Calculated properties

[DFT (r2SCAN)] orthorhombic Cu1 Ga1 Mn1 Zn1 [Pmmm]: shear modulus = 63 GPa, Young's modulus = 158 GPa
[DFT (r2SCAN)] orthorhombic Cs1 Cu3 Se5 Tm2 [Cmcm]: density = 6.87 g/cm³, energy above competing phases = 8 meV/atom
[r2SCAN+rVV10] tetragonal Sb1 Sn4 Te3 [I4/mmm], (100) surface plane: work function = 4.42 eV
[DFT (r2SCAN)] tetragonal Ba1 In3 Mg1 [I-4m2]: bulk modulus = 40 GPa
[DFT (r2SCAN)] monoclinic Ge2 La1 Pt2 [P2_1/c]: energy of formation = -1.04 eV per atom
[hybrid DFT (HSE06)] orthorhombic Pr2 S2 Se1 [Pnma] (remark: 4f moments left out): net moment = 0.00 μB per atom
[r2SCAN+rVV10] Pd3Pb2Sb [P63/mmc], (10-13) surface: work function = 4.19 eV
[DFT (r2SCAN)] PbFCl-type NdSeF (remark: 4f levels left out): computed band gap = 1.37 eV
[DFT (r2SCAN)] Ti3Co4Cu [P4/mmm]: computed band gap = 0.00 eV
[hybrid DFT (HSE06)] monoclinic Ag1 Cd1 Ga1 Te3 [Cm]: lattice thermal conductivity along a at 300 K by the Boltzmann equation in HSE06 = 2.23 W/(m K), lattice thermal conductivity along b at 300 K by the Boltzmann equation in HSE06 = 2.37 W/(m K), lattice thermal conductivity along c at 300 K by the Boltzmann equation in HSE06 = 2.18 W/(m K), free path beyond which half of the heat is carried at 300 K by the Boltzmann equation in HSE06 = 89.5 nm, mean lattice thermal conductivity with one isotope of each element at 300 K by the Boltzmann equation in HSE06 = 2.26 W/(m K), share of the heat-carrying phonons' scattering that is by four-phonon collisions at 300 K by the Boltzmann equation in HSE06 = 21.6 %
[Meep, on r2SCAN+rVV10 with the gap of HSE06] rutile SnO2 [P42/mnm]: efficiency of a flat lens's zone at 532 nm = 24.3 %
[DFT (r2SCAN)] cubic Ba1 Dy1 O6 Sb1 Sr1 [F-43m]: volume = 14.7 Å³ per atom